compound, symmetry, system, functional, result
YIn5AlN7, No. 160, (0001)-plane biaxial strain: -1%, evGW0@r²SCAN, calculated energy gap 1.41 eV
Fe2AuNi4, No. 44, -, PET-OMat-S (machine-learned potential), incompressibility 86 GPa